Formula & Symmetry & System & Theory & Remark & Axial ⁹¹Zr hyperfine coupling b (A∥ = a + 2b) [MHz] \\
\hline
monoclinic zirconium(IV) oxide & P21/c & carbon-magnesium pair (CO–MgZr), charge -1, spin 1/2, on the O site with 3 Zr at a mean 2.09 Å, about C1 symmetry, nucleus: Zr with 6 O at 2.10 to 2.29 Å and 1 C at 2.38 Å, 2.38 Å from the atom with the most spin & PBEsol on HSE06 geometries & this charge is never the stable one; the isotropic part lacks core polarization & -9.98 \\
HfZrO4 & Pc & C on O's site next to C on O's site, polar orthorhombic phase, Hf and Zr in alternate (001) planes, charge +1, spin 1/2, on the O site with 2 Hf and 2 Zr at a mean 2.19 Å and the O site with 2 Hf and 2 Zr at a mean 2.19 Å, about C1 symmetry, nucleus: Zr with 6 O at 1.97 to 2.43 Å and 2 C at 2.28 to 2.32 Å, 2.28 Å from the atom with the most spin & hybrid DFT (HSE06) & hardly checked against measurements for such a metal; this charge is never the stable one; the orbital term is left out, and may be large; the isotropic part lacks core polarization & -6.60 \\